Within r2SCAN meta-GGA, Cu3Ag2Ir (P2/m) is found to have an average distance from the Ir site to its 12 nearest neighbors of 2.711 Å.
Ni2Ir2V (C2/m) was studied in r2SCAN meta-GGA, where its average distance from the Ir site to its 12 nearest neighbors equals 2.611 Å.